Simulation summary

Compound	Case	Theory	Remark	Result
amorphous indium zinc oxide with an atomic In:Zn ratio of 1:1	O atom (bonded to 1 In and 3 Zn; to 1 In and 2 Zn without the defect; 3.09 Å from the defect) at an O vacancy holding one H (charge +1; as H on metal; the missing O was bonded to 1 In and 3 Zn; nearest metals In at 1.8 Å, Zn at 2.1 Å, Zn at 2.3 Å, Zn at 3.1 Å and Zn at 3.3 Å)	HSE06 on r2SCAN geometries	such values missed their lab check; a learned potential made the glass; includes a lasting rearrangement of the glass	NQCC C_Q for ¹⁷O -3.66 MHz
amorphous In-Ga-Zn oxide (In:Ga:Zn = 1:3:2)	O atom (neighbours Ga at 1.86 Å (which has 4 O), Ga at 1.92 Å (4 O), In at 2.12 Å (5 O); 2.67 Å from the defect) at an O vacancy holding one H (charge +1; as H on metal; the missing O was bonded to 2 In, 1 Ga and 1 Zn; nearest metals In at 2.0 Å, Zn at 2.1 Å, In at 2.4 Å, Ga at 3.0 Å and Ga at 3.3 Å)	LAK on r2SCAN geometries	such values missed their lab check; a learned potential made the glass	NQCC C_Q for ¹⁷O 4.21 MHz; quadrupolar asymmetry parameter ηQ 0.32
amorphous In-Ga-Zn oxide (In:Ga:Zn = 2:1:1)	O atom (bonded to 2 In and 2 Zn; 3.10 Å from the defect) at an O vacancy holding one H (charge +1; as H on metal; the missing O was bonded to 1 In and 2 Ga; nearest metals Ga at 1.7 Å, Ga at 2.2 Å, In at 2.3 Å, In at 3.0 Å and Zn at 3.4 Å)	HSE06 on r2SCAN geometries	such values missed their lab check; a learned potential made the glass	NQCC C_Q for ¹⁷O 3.46 MHz
Ga2O3 in the amorphous state	O atom (bonded to 2 Ga; 3.00 Å from the defect) at interstitial H (charge +1; as a hydroxyl; nearest metals Ga at 2.4 Å, Ga at 2.5 Å, Ga at 2.7 Å, Ga at 3.0 Å and Ga at 3.5 Å)	HSE06 on r2SCAN geometries	such values missed their lab check; a learned potential made the glass; includes a lasting rearrangement of the glass	NQCC C_Q for ¹⁷O -6.13 MHz
amorphous mixed oxide of indium, gallium and zinc in the atomic proportions 3:1:1	O atom (bonded to 1 In, 1 Ga and 1 Zn; 3.24 Å from the defect) at an O vacancy with one H 3.9 Å away (charge -1; as H on metal; the missing O was bonded to 2 In and 1 Zn; the metals nearest to the vacant site are Ga at 1.1 Å, Zn at 1.8 Å, Zn at 2.0 Å, In at 3.3 Å and Zn at 3.4 Å)	LAK on r2SCAN geometries	such values missed their lab check; a learned potential made the glass; it may ionize in a larger cell; metals trap two of the electrons, and in HSE06 such forms are almost never as stable as charge +1	NQCC C_Q for ¹⁷O 4.48 MHz
amorphous indium zinc oxide with an atomic In:Zn ratio of 1:5	O atom (neighbours Zn at 1.89 Å (which has 4 O), Zn at 1.94 Å (4 O), Zn at 1.96 Å (3 O), Zn at 2.04 Å (5 O); 2.79 Å from the defect) at interstitial H (charge -1; as H on metal; nearest metals Zn at 1.7 Å, Zn at 1.7 Å, Zn at 2.9 Å, Zn at 3.1 Å and Zn at 3.2 Å)	HSE06 on r2SCAN geometries	such values missed their lab check; a learned potential made the glass; usually not the lowest form at this charge	NQCC C_Q for ¹⁷O 2.51 MHz; quadrupolar asymmetry parameter ηQ 0.72
amorphous gallium zinc oxide with an atomic Ga:Zn ratio of 1:5	O atom (bonded to 1 Ga and 2 Zn; to 1 Ga and 3 Zn without the defect; 3.68 Å from the defect) at interstitial H (charge +1; as a hydroxyl; nearest metals Zn at 2.6 Å, Zn at 2.6 Å, Zn at 2.7 Å, Zn at 3.1 Å and Ga at 3.4 Å)	r²SCAN	such values missed their lab check; a learned potential made the glass; includes a lasting rearrangement of the glass; the sign means little, as η is near 1	NQCC C_Q for ¹⁷O -3.92 MHz; quadrupolar asymmetry parameter ηQ 0.96
amorphous gallium zinc oxide with an atomic Ga:Zn ratio of 1:2	O atom (bonded to 1 Ga and 3 Zn; 3.54 Å from the defect) at interstitial H (charge +1; as a hydroxyl; nearest metals Zn at 2.3 Å, Zn at 2.4 Å, Ga at 2.5 Å, Zn at 2.8 Å and Zn at 3.0 Å)	HSE06 on r2SCAN geometries	such values missed their lab check; a learned potential made the glass; the sign means little, as η is near 1	NQCC C_Q for ¹⁷O 2.23 MHz
amorphous mixed oxide of indium, gallium and zinc in the atomic proportions 2:3:1	O atom (bonded to 1 In, 1 Ga and 1 Zn; 2.82 Å from the defect) at an O vacancy holding one H (charge -1; as H on metal; the missing O was bonded to 3 In; nearest metals In at 1.8 Å, In at 2.3 Å, In at 2.5 Å, Zn at 2.9 Å and Ga at 3.0 Å)	LAK on r2SCAN geometries	such values missed their lab check; a learned potential made the glass; metals trap two of the electrons, and in HSE06 such forms are almost never as stable as charge +1	NQCC C_Q for ¹⁷O 2.77 MHz
InGaZnO4 in the amorphous state	O atom (bonded to 2 In and 1 Ga; 2.73 Å from the defect) at an O vacancy holding one H (charge -1; as H on metal; the missing O was bonded to 3 In and 1 Zn; nearest metals In at 2.1 Å, In at 2.1 Å, In at 2.4 Å, Zn at 2.4 Å and Zn at 3.0 Å)	LAK on r2SCAN geometries	such values missed their lab check; a learned potential made the glass; it may ionize in a larger cell; metals trap two of the electrons, and in HSE06 such forms are almost never as stable as charge +1	NQCC C_Q for ¹⁷O 3.77 MHz
amorphous indium zinc oxide with an atomic In:Zn ratio of 2:1	O atom (bonded to 4 In; 2.96 Å from the defect) at an O vacancy holding one H (charge +1; as H on metal; the missing O was bonded to 2 In and 2 Zn; nearest metals Zn at 2.2 Å, Zn at 2.3 Å, In at 2.3 Å, In at 2.6 Å and In at 3.0 Å)	LAK on r2SCAN geometries	such values missed their lab check; a learned potential made the glass; the sign means little, as η is near 1	NQCC C_Q for ¹⁷O 1.66 MHz
amorphous indium zinc oxide with an atomic In:Zn ratio of 1:2	O atom (bonded to 4 Zn; 2.65 Å from the defect) at an O vacancy holding two H (charge +2; as one H on metal and a hydroxyl; the missing O was bonded to 1 In and 3 Zn; nearest metals Zn at 1.7 Å, In at 1.9 Å, Zn at 2.2 Å, Zn at 2.7 Å and In at 3.3 Å)	HSE06 on r2SCAN geometries	such values missed their lab check; a learned potential made the glass	NQCC C_Q for ¹⁷O 2.05 MHz
amorphous indium gallium oxide with an atomic In:Ga ratio of 2:1	O atom (bonded to 2 In and 1 Ga; 3.45 Å from the defect) at interstitial H (charge +1; as a hydroxyl; nearest metals In at 2.3 Å, Ga at 2.4 Å, Ga at 2.7 Å, In at 3.0 Å and In at 3.2 Å)	r²SCAN	such values missed their lab check; a learned potential made the glass	NQCC C_Q for ¹⁷O 6.02 MHz; quadrupolar asymmetry parameter ηQ 0.73
amorphous mixed oxide of indium, gallium and zinc in the atomic proportions 3:1:2	O atom (bonded to 1 In, 1 Ga and 1 Zn; 2.93 Å from the defect) at an O vacancy with one H 3.6 Å away (charge -1; as H on metal; the missing O was bonded to 3 In and 1 Ga; the metals nearest to the vacant site are Zn at 1.5 Å, Ga at 1.6 Å, In at 2.5 Å, Zn at 2.8 Å and Zn at 3.5 Å)	r²SCAN	such values missed their lab check; a learned potential made the glass; it may ionize in a larger cell; metals trap two of the electrons, and in HSE06 such forms are almost never as stable as charge +1	NQCC C_Q for ¹⁷O 4.16 MHz; quadrupolar asymmetry parameter ηQ 0.81
amorphous In-Ga-Zn oxide (In:Ga:Zn = 1:4:1)	O atom (bonded to 1 In and 2 Ga; 3.59 Å from the defect) at an O vacancy holding one H (charge -1; as H on metal; the missing O was bonded to 1 In and 2 Ga; nearest metals Ga at 1.8 Å, Ga at 2.0 Å, In at 2.5 Å, Zn at 3.3 Å and Ga at 3.4 Å)	r²SCAN	such values missed their lab check; a learned potential made the glass; it may ionize in a larger cell; metals trap two of the electrons, and in HSE06 such forms are almost never as stable as charge +1	NQCC C_Q for ¹⁷O 5.31 MHz; quadrupolar asymmetry parameter ηQ 0.33
amorphous In-Ga-Zn oxide (In:Ga:Zn = 3:2:1)	O atom (bonded to 3 In and 1 Zn; 3.58 Å from the defect) at an O vacancy (charge 0; the missing O was bonded to 1 In, 2 Ga and 1 Zn; nearest metals Ga at 1.8 Å, In at 1.8 Å, Zn at 2.5 Å, Ga at 2.5 Å and Ga at 3.5 Å)	LAK on r2SCAN geometries	such values missed their lab check; a learned potential made the glass	NQCC C_Q for ¹⁷O 2.09 MHz